{"formula": "Mo/o-ZrO2/Mo stack in short circuit ((001)-oriented Pca2_1 film, (110)-oriented metal)", "case": "8 cation planes thick, bcc Mo strained to fit the film, abrupt single-domain model, polarization counted from cubic fluorite, with 1/2 N added for each outermost cation at its top interface, polarized away from the top interface, at the interface that the polarization points toward", "xc": "r²SCAN+rVV10", "remark": "not checked against measurements; the film reconstructed here", "areal density of O(film)–Mo(electrode) contacts [per nm²]": 11.3, "shortest distance from a film oxygen atom to an electrode molybdenum atom [Å]": 2.09, "average O(film)–Mo(electrode) bond length [Å]": 2.16, "areal density of Zr(film)–Mo(electrode) contacts [per nm²]": 27.5, "shortest distance from a film zirconium atom to an electrode molybdenum atom [Å]": 2.80, "average Zr(film)–Mo(electrode) bond length [Å]": 3.23}